DFT results

When monoclinic Ta₆CoRu₅ in C2/m is calculated with r²SCAN, the logarithmic derivative of the magnetic moment with respect to volume is 1.10 and the bulk modulus under hydrostatic loading is 256 GPa.
When orthorhombic GdTe₃ in Cmcm is calculated with r²SCAN+rVV10, the logarithmic derivative of the magnetic moment with respect to volume is 0.01 and the bulk modulus under hydrostatic loading is 39.4 GPa.
When monoclinic Ba₄Pd in P2/m is calculated with r²SCAN+rVV10, the logarithmic derivative of the magnetic moment with respect to volume is -0.52 and the bulk modulus under hydrostatic loading is 10.2 GPa.
When rhombohedral Sm₂Co₁₇H₃ in R3̄m is calculated with r²SCAN (remark: 4f moments left out), the logarithmic derivative of the magnetic moment with respect to volume is 0.75 and the bulk modulus under hydrostatic loading is 174 GPa.